[ωB97M-V//ωB97X-D3(BJ)] gaseous IrOCl3⁻, anion of: trichlorooxoiridium (remark: a ground state's spin is unsure): GS spin multiplicity = 2
[GGA-PBEsol] rocksalt-structured Al0.67Sc0.33N with substitutional B at a cation fraction of 16.7%, stress-free, Al24Sc16B8N48 SQS supercell, one configuration (remark: the same calculation in r2SCAN+rVV10 missed its lab check): total energy relative to the wurtzite structure = 77.6 meV per formula unit
[transition-state theory on r2SCAN+rVV10] pristine W(110), reaction Mo(CO)6 → Mo(CO)5* + CO* at a full inhibitor layer of 1,3-dimethylimidazol-2-ylidene (bound by IMe → C5H7N2* + ½ H2; 3.4 per nm²), 1.48 nm² surface unit cell, gas-phase pressure of 10 Pa (remark: not checked against measurements; from a constrained structure, not a true saddle; other bonds change too; the top may be a constrained point on the way into the layer; with estimated vibrations): log10(r_net / s⁻¹) per site at 150 °C, competing reactions neglected = 3.2, log10(r_net / s⁻¹) per site at 250 °C, competing reactions neglected = 2.5, log10(r_net / s⁻¹) per site at 350 °C, competing reactions neglected = 2.0
[r2SCAN-D4//ωB97X-D3(BJ)] H⁻ formation from gaseous GaH3(C2H4) by electron-induced ion-pair dissociation, leaving GaH2(C2H4)⁺ (remark: not checked against measurements): Eth (thermochemical, 0 K) = 8.87 eV
[GGA-PBEsol] diffusion of silver atoms along the Σ9 coincidence-site-lattice symmetric tilt boundary (221)[1-10] in fcc gold (remark: the same calculation in r2SCAN missed its lab check; may depend on the cell's width): activation energy in the easiest direction minus the bulk value = -0.32 eV, minimum Qgb plus segregation energy, relative to lattice diffusion = -0.35 eV
[transition-state theory on ωB97M-V//r2SCAN+rVV10] OH-terminated amorphous Al2O3 (7.2 OH nm⁻²), Mo(CO)6 adsorbed on a full inhibitor layer of CF3COOH (bound by CF3COOH + OH* → C2O2F3* + H2O; 3.6 per nm²), less one molecule per cell,, 1.11 nm² surface unit cell, gas-phase pressure of 10 Pa (remark: not checked against measurements; one patch of a glass that a learned potential made; the slab has a lower form; with estimated vibrations): log10 of the fractional coverage of physisorbed or chemisorbed intact molecules in equilibrium with the gas at 250 °C, not counting reactions = -2.3
[r²SCAN] LiTaO3 (R3c, #161), LiNbO3-type phase, under pure shear stress on (01-12) along [01-1-1]: minimum phonon frequency over q-points commensurate with a small supercell at a shear strain of 14% (excluding acoustic modes at Γ, imaginary given as negative) = 3.15 THz
[r2SCAN+rVV10] Pt(111) with a terrace F coverage of 0.9 nm⁻², etch step *PtF + *F → PtF2(g) (the Pt is an adatom, and takes F from the terrace), simulation cell with a 1.07 nm² cross-section parallel to the surface (remark: its electronic state is in doubt): Pt-F separation at the saddle point (bond formed in the reaction) = 2.00 angstrom, r(Pt-F) at the TS, bond broken = 2.71 angstrom, lower limit of the imaginary vibrational frequency at the transition state = 40 cm^-1
[HSE06 on r2SCAN geometries] underdense amorphous InGaZnO4 of density 5.53 g/cm³, O atom (bonded to 1 In, 2 Ga and 1 Zn; 3.11 Å from the defect) at interstitial H (charge -1; as H on metal; nearest metals Zn at 1.7 Å, Zn at 1.9 Å, Zn at 2.1 Å, Ga at 2.7 Å and Zn at 2.7 Å) (remark: such values missed their lab check; a learned potential made the glass; usually not the lowest form at this charge): ¹⁷O quadrupolar coupling constant C_Q = -2.04 MHz
[harmonic transition-state theory on RPBE//rev-vdW-DF2] splitting of chemisorbed TiBr3 into adsorbed TiBr2 and a bromine adatom on Al-terminated Al3Ti(110) (remark: no saddle was found on the path): log₁₀(k_−1/s⁻¹), reverse step, per site with θ = 1 for each reacting adsorbate, T = 300 °C = 12.1
[ωB97X-D3(BJ)] gaseous BBr2I⁺, doublet, cation of: dibromoiodoborane: Hirshfeld charge on B = 0.12 e, lowest Br Hirshfeld atomic charge = 0.16 e, most positive Hirshfeld charge on a single Br atom = 0.22 e, Hirshfeld charge on I = 0.51 e, spin population (Hirshfeld) of the boron atom = 0.01, lowest integrated spin density on a single Br atom (Hirshfeld partitioning) = 0.00
[PBE0-D3(BJ)/SMD//B3LYP-D4 with 12 explicit outer waters] the aqueous equilibrium [In(H3SiO4)(H2O)5]²⁺ ⇌ [In(H3SiO4)(OH)(H2O)4]⁺ + H⁺, ligand, in any protonation state: silicate (remark: the same calculation in ωB97M-V/SMD missed its lab check; the method's mean absolute error on like measurements is 2.2 log units): pK_a at 25 °C = -0.4
[transition-state theory on r2SCAN+rVV10] hydrogenated amorphous silicon carbide (SiC:H) with 42% H (modelled as Si40C44H60), reaction Si-CH3 + H2 → Si-H + CH4 of one molecule with one Si-CH3 bond, at one 1.88 Å bond picked for a low transition state and for a low product, with the attacked Si bonded to 2 C and 2 Si, and the leaving C to 3 H and 1 Si at angles of 108°, 109° and 114° to the bond (remark: not checked against measurements; the glass is a bond-switching model; other bonds change too; no tunnelling or back reaction): base-10 logarithm of the ZPE-inclusive rate prefactor in s⁻¹ at 900 °C = 12.5
[r2SCAN ΔSCF] 4H-SiC, O–N defect pair (O_i–N_C), 4H polytype, charge +1, on the C site with 4 Si at 1.88 to 1.90 Å, atom: Si with 1 O at 1.59 Å, 2 C at 1.82 Å and 1 N at 1.88 Å, 1.6 Å from the defect (remark: such values missed their lab check; the frozen core may make Si's shifts 10 to 20% too large): Si 2p core-level shift relative to the same site in the perfect crystal = 1.38 eV, ΔEB(Si 2p) relative to the perfect-crystal Si site average = 1.40 eV, Si 2p initial-state CLS vs. the equivalent site in defect-free bulk = 1.16 eV, final-state term of the Si 2p CLS (referenced to the equivalent site in the defect-free bulk) = 0.22 eV
[LC-ωPBE-D3(BJ)/SMD//B3LYP-D4 with no outer waters] aqueous conversion of [Cd(NH2OH)(OH)(H2O)4]⁺ (octahedral, singlet, ligand bound by 1 amine N, protonated at O on N) to [Cd(NH2OH)(OH)(H2O)3]⁺ (trigonal bipyramidal, singlet, ligand bound by 1 amine N, protonated at O on N), balanced by liquid water; ligand, in any protonation state: hydroxylamine (remark: not checked against measurements): standard Gibbs free energy change at 25 °C = 1.9 kJ mol⁻¹
[r²SCAN] C (Fd-3m, #227), constant hydrostatic P = 8 GPa, tension ∥ [100], other σij relaxed, σ and ε referenced to the state under P alone: lateral strain in the [010] direction at 30% elongation = 0.9 %, lateral strain in the [010] direction at 32.5% elongation = 1.3 %, lateral strain in the [010] direction at 35% elongation = 1.7 %, lateral strain in the [010] direction at 37.5% elongation = 2.2 %, lateral strain in the [010] direction at 40% elongation = 2.6 %, lateral strain in the [010] direction at 42.5% elongation = 2.9 %
[r²SCAN] substitutional Zn at the Ni site of the Σ5 (310)[001] symmetric tilt grain boundary in CsCl-type NiAl, on a Ni site at a distance of 2.0 Å from the grain boundary plane, 1 solute atom per 0.78 nm² of boundary (remark: not checked against measurements): energy change on moving the solute from a substitutional site in bulk NiAl to the segregation site = -0.22 eV
[r²SCAN] a-InGaZnO (In:Ga:Zn = 4:1:1), Zn atom (bonded to 5 O; to 4 O without the defect; 2.72 Å from the defect) at interstitial H (charge +1; as a hydroxyl; nearest metals Ga at 2.5 Å, In at 2.5 Å, In at 2.5 Å, Zn at 2.7 Å and In at 3.3 Å) (remark: not checked against measurements; a learned potential made the glass; without the cell's charged background, about 0.2 eV higher per unit of positive charge; with the core hole its sign may differ): initial-state chemical shift of the Zn 1s binding energy from its mean in the defect-free film = 0.41 eV, Zn 1s binding energy shift without final-state effects, relative to the same atom in the absence of the defect = 0.24 eV
[RPBE on rescaled r2SCAN geometries] TiSi2 (Fddd), free-standing 0.79 nm diameter [001] nanowire, with a the shortest axis and c the longest, 30 atoms per repeat, as Ti10Si20, 300 K, current along the wire (remark: not checked against measurements; partly reconstructed from the ideal cut): conductance in the ballistic limit (Fermi energy shifted by -0.2 eV) = 1.36 G₀, conductance in the ballistic limit (Fermi energy shifted by -0.1 eV) = 1.53 G₀, conductance in the ballistic limit (Fermi energy shifted by +0.1 eV) = 0.897 G₀, conductance in the ballistic limit (Fermi energy shifted by +0.2 eV) = 1.45 G₀
[rev-vdW-DF2] splitting of chemisorbed SiHBr2 into adsorbed SiBr2 and a hydrogen adatom on Si-terminated Mo3Si(110) (remark: not checked against measurements): reaction energy at infinite separation of the adsorbed species = 0.20 eV
[CCSD(T)//ωB97X-D3(BJ)] gas-phase dissociation AlMe(NEtMe) → Al(NEtMe) + CH3 (remark: not checked against measurements): bond dissociation energy D_0 = 1.64 eV
[HSE] zinc-blende GaAs (F-43m), O on As's site next to a vacancy of Ga, charge -1, spin 1/2, about Cs symmetry, nucleus: Ga with 4 As at 2.44 to 2.47 Å, 2.44 Å from the atom with the most spin, mean of 2 alike (remark: the isotropic part lacks core polarization): ⁶⁹Ga isotropic hyperfine coupling = -34.6 MHz, b(⁶⁹Ga) (axial hf term, A∥ = a + 2b) = 1.84 MHz
[rev-vdW-DF2] AlH(EtCp) adsorbed on Al/Ir-terminated IrAl(110) (remark: this method missed its lab check): E_f [reference phases: Al(s), CH4(g), H2(g)] = 4.20 eV
[B2GP-PLYP-D3(BJ)//ωB97X-D3(BJ)] gas-phase dissociative ionization e⁻ + GaH2(OSiMe3) → GaH2⁺ + OSiMe3 + 2 e⁻ (remark: not checked against measurements): Eth (thermochemical, 0 K) = 11.85 eV
[HISS] onefold-coordinated O dangling bond (one Si neighbour) near the interface of SiO2 on Si(110), model 2, 3.6 Å inside amorphous SiO2 from interface 2, EF set at EV of Si, exchange with H2 molecules (remark: one site in one model; not checked against measurements): defect formation energy at charge -1, measured from the H-passivated configuration of the site = 3.23 eV
[r2SCAN-D4//PBE0-D3(BJ)] gas-phase reaction Co(EtCp)2 → Co(EtCp) + EtCp (remark: not checked against measurements; a ground state's spin is unsure): bond dissociation enthalpy at 298 K = 389.2 kJ mol⁻¹
[RPBE] fcc Rh, Ta–vacancy pair moving on the Rh sublattice, path: the lowest for long-range travel (remark: a rival form or path lies close; the same calculation in PBEsol missed its lab check): minimum eigenvalue of ΔPij = Pij(saddle) − ⟨Pij(ground state)⟩, averaged over orientations, P being the elastic dipole tensor (positive for expansion) = -1.4 eV, middle eigenvalue of ΔP = P_saddle − ⟨P_ground state⟩, with ⟨ ⟩ the average over orientations (positive for lattice expansion) = 2.8 eV, largest eigenvalue of ΔPij = Pij(saddle) − ⟨Pij(ground state)⟩ averaged over orientations (positive for lattice expansion) = 12.6 eV
[PBEsol on r2SCAN+rVV10 geometries] vacuum-separated Hf0.5Zr0.5O2 (101) slab containing 6 cation planes and constructed from the non-centrosymmetric orthorhombic structure (space group Pca2_1), c as the polar axis, Hf and Zr alternating plane by plane, 37 Å² slab cell with 1 × (F replacing O on its negative face plus F⁻ added on its positive face) (remark: not checked against measurements): surface energy σ (mean of both faces, relative to the crystal and free HF and H2O at 0 K) = 0.97 J/m2, E − E_ref (ref.: bulk monoclinic P21/c with isolated HF and H2O at 0 K) = 428.1 meV per cation, parent-crystal ΔE vs. bulk monoclinic (P21/c) = 55.2 meV per cation, E(modified film + released H2O) − E(bare film + consumed HF), per pair of charges added to the faces = -3.780 eV, ΔE_vac (P+ surface minus P− surface) = -0.32 eV
[harmonic transition-state theory on r2SCAN+rVV10//rev-vdW-DF2] dissociation of SiHF2* into SiHF* and F* on Si-terminated hexagonal MoSi2(10-11) (remark: the same calculation in rev-vdW-DF2 missed its lab check on barriers): log₁₀(k_−1/s⁻¹), reverse step, per site with θ = 1 for each reacting adsorbate, T = 300 °C = 10.3
[transition-state theory on r2SCAN+rVV10] m-ZrO2(-111) hydroxylated with 4.5 bridging OH nm⁻², butylphosphonic acid adsorbed, 1.33 nm² surface unit cell, gas-phase pressure of 10 Pa (remark: not checked against measurements; includes a rearrangement of the surface): log10 of the fractional coverage of physisorbed or chemisorbed intact molecules in equilibrium with the gas at 250 °C, not counting reactions = 0.0
[scalar-relativistic PBE0] H + Ge system (two neutral atoms in free space), lowest-energy state found, zero impact parameter, as a function of c.m. collision energy (remark: not checked against measurements): closest-approach distance at 1000 eV = 0.1647 angstrom, closest-approach distance at 3000 eV = 0.0843 angstrom
[r2SCAN ΔSCF on r2SCAN+rVV10 geometries] amorphous HfO2 with a surface OH density of 6.7 nm⁻², C atom (bonded to 2 H and 2 C; one of 2 alike) of intact adsorbed butanal, adsorbate coverage of 0.84 per nm² (remark: not checked against measurements; one small patch, and a learned potential made the glass; a bond of the surface opens): core-level C 1s binding-energy shift (relative to C bonded to 2 H and 2 C in gaseous butanal, 1.52 and 1.52 Å from its heavy neighbours) = -1.46 eV, initial-state part of the C 1s shift (relative to C bonded to 2 H and 2 C in gaseous butanal, 1.52 and 1.52 Å from its heavy neighbours) = -0.32 eV, final-state (screening) part of the C 1s shift (relative to C bonded to 2 H and 2 C in gaseous butanal, 1.52 and 1.52 Å from its heavy neighbours) = -1.14 eV